First-principles data

orthorhombic Al2In2NP3 [Pmm2] (+1.5% uniaxial strain parallel to [010]) was studied in DFT-HSE06, where its computed E_gap equals 0.82 eV.
InAl3P4 [I-42m] was studied in mBEEF, where its computed E_gap equals 2.28 eV.
Within HSE12s, SrMgTiPt2 [I-4m2] is found to have a computed E_gap of 0.00 eV.
orthorhombic Cl4CsKPd [Pmmm] (+3% (001) biaxial strain, out-of-plane dimension fixed) was studied in B3PW91, where its computed E_gap equals 3.58 eV.
Within mBEEF, hexagonal Pt6VW [P-6m2] is found to have a computed E_gap of 0.00 eV.
Within DFT-HSE06, Ge5SSeTe3 [Cm] (-1% biaxial strain in the (001) plane) is found to have a computed E_gap of 0.78 eV.
Within DFT-HSE06, monoclinic As2BaO8Zr [C2/m] (lattice parameters set to BaTiAs2O8 values) is found to have a computed E_gap of 5.85 eV.
Within MS-PBEl, Ca2Cu2AsSb [P-6m2] (+2.4% biaxial strain in the (10-10) plane, other dimensions held) is found to have a computed E_gap of 0.00 eV.
Within PBE0, CaO3 [Aea2] is found to have a computed E_gap of 5.38 eV.
Within HSE12s, orthorhombic Ir5Mo [Cmmm] (at 4 gigapascals) is found to have a computed E_gap of 0.00 eV.
Within HISS, monoclinic AlLaSSe [Pm] (+1.6% (001) biaxial strain, out-of-plane dimension fixed) is found to have a computed E_gap of 1.03 eV.
trigonal ordered PbGe0.5Sn0.5 [P3m1] was studied in DFT-HSE06, where its computed E_gap equals 0.00 eV.
tetragonal BrLu3O4 [P4/mmm] was studied in DFT-PBEsol, where its computed E_gap equals 0.88 eV.
Within optB88-vdW, triclinic Mo2W [P-1] ((010)-plane biaxial strain: +3%) is found to have a computed E_gap of 0.00 eV.
Within HISS, orthorhombic ordered RaCu2As0.5P1.5 [Amm2] is found to have a computed E_gap of 0.00 eV.
Within DFT-PBEsol, Ga2Al2PN3 [P3m1] is found to have a computed E_gap of 0.00 eV.
Within DFT (LDA), Ir2CuZn [P4mm] (remark: doubtful: it relaxed to a cell whose proportions differ from the given one's by over 8%) is found to have a computed E_gap of 0.00 eV.
Pt3AuInSn [P3m1] was studied in DFT (LDA), where its computed E_gap equals 0.00 eV.
Within DFT-HSE06, Al3P2As [P63mc] (on the lattice of Ga3P2As) is found to have a computed E_gap of 2.38 eV.
Within DFT-HSE06, tetragonal Mg3Sc4Ti [P4/mmm] is found to have a computed E_gap of 0.00 eV.
Within DFT-HSE06, hexagonal CuGe2La2Pt [P-6m2] is found to have a computed E_gap of 0.00 eV.
Within DFT-HSE06, hexagonal CNbSiZr [P63mc] is found to have a computed E_gap of 0.00 eV.
Within DFT-HSE06, orthorhombic Ag3As [Pmmn] is found to have a computed E_gap of 0.00 eV.
monoclinic La2LiO6Ru [C2/m] was studied in HSEsol (remark: not the ground state), where its computed E_gap equals 2.08 eV.